Compound & Space group & Case & Functional & Volume per atom [A^3/atom] \\
\hline
La$_6$Bi$_3$PTe$_2$ & C2/m & - & HSE06 & 34.0 \\
Sn$_2$TiO$_4$ & P4$_2$/mbc & +4.5% equibiaxial strain in (001) & PET-OMat-S (machine-learned potential) & 17.2 \\
Ti$_2$Ni$_5$ & R$\bar{3}$m & - & MACE-MPA-0 (machine-learned potential) & 12.3 \\
Sn$_6$Ge$_7$Pb$_3$ & Pm & at p = 2 GPa & r2SCAN & 29.6 \\
MgCd2HgSe4 & P3m1 & - & PBEsol & 27.9 \\
Cd$_3$PbSe$_2$Te$_2$ & Fmm2 & - & PBEsol & 33.2 \\
MgHgZn2TeSe3 & Cm & Cm order with 50% unlike pairs & PBEsol & 26.2 \\
CuGe$_2$As$_3$ & Imm2 & - & PBEsol & 21.9 \\